When diffusion of the Ge interstitial or interstitialcy along the Σ19 (331)[1-10] symmetric tilt grain boundary in diamond-cubic Si (q = 0) is calculated with GGA-PBEsol (remark: not checked against measurements), the segregation energy with respect to the identical defect in bulk silicon (negative = favourable) is -1.14 eV.